Simulation summary

interstitial O near the interface of amorphous SiO2 on amorphous InGaZnO4 (1.8 Å into the amorphous SiO2 from interface 1, bonded to 2 Si at charge +2, bonded to 2 Si at charge -2) was studied in HSE06 (remark: one site in one model; includes a wider rearrangement of the stack; the defect moves or rebonds away from this site; not converged with the cell's size; an unsure charge correction; its depth differs with its charge; this method missed its lab check; includes rebonding), where its mass-weighted displacement ΔQ between the charge states (+2/0) equals 31.8 amu^½ Å.